Calculated properties

- Cu9Zn2Ge (P4/mmm): r2SCAN density of states N(E) averaged over approximately EF ± 0.4 eV 0.277 states/eV per atom
- F₆HgLiRb₂ (Fm3̄m, No. 225): r2SCAN-L density of states N(E) averaged over approximately EF ± 0.4 eV 0.466 states/eV per atom
- SrPtAl6 (P4/mmm): LDA density of states N(E) averaged over approximately EF ± 0.4 eV 0.300 states/eV per atom
- CHf₆N₇Zr₂ (Pmmm, No. 47), neutral V_Zr (next to 2 C and 4 N), supercell of 32 atoms: TM density of states N(E) averaged over approximately EF ± 0.4 eV 0.241 states/eV per atom